Simulation summary

ilmenite NiTiO3 (R-3), +2% uniaxial strain along [0001] / rigid-ion Morse (force field) / energy relative to the unstrained cell: 3.243 meV/atom / uniaxial stress, positive in tension: 4.978 GPa
In4Pd6SnPb (C2/m), +1% biaxial strain in the (100) plane / PET-OMat-S (machine-learned potential) / energy relative to the unstrained cell: 1.260 meV/atom / mean in-plane stress, positive in tension: 1.073 GPa
hexagonal BTe3O3F15 (P63/m, No. 176), biaxially strained by +3% in the (0001) plane / PET-OMAD-S+D3(BJ) (machine-learned potential) / energy relative to the unstrained cell: 2.105 meV/atom / mean in-plane stress, positive in tension: 0.591 GPa
tetragonal V3Ru2 (P4/mmm, No. 123), biaxially strained by +2% in the (110) plane / r2SCAN meta-GGA (remark: doubtful) / energy relative to the unstrained cell: 12.59 meV/atom